Simulation summary

According to LAK, In$_{2}$Al$_{2}$AsBi$_{3}$ (P3m1) has an energy of formation of -0.09 eV/atom.